| compound | theory | remark | log10(k_1/s⁻¹), forward step, T = 200 °C | log10(k_1/s⁻¹), forward step, T = 300 °C | log10(k_1/s⁻¹), forward step, T = 400 °C | common logarithm of the rate constant of the back reaction in s⁻¹ per site, at 300 °C and unit coverages |
|---|---|---|---|---|---|---|
| the reaction CH3C(CH2)N* → CH2C(CH2)N* + H* on Si-terminated TaSi2(10-12) | harmonic transition-state theory on RPBE//rev-vdW-DF2 | the surface itself rearranges | -1.2 | 1.2 | 2.9 | 2.9 |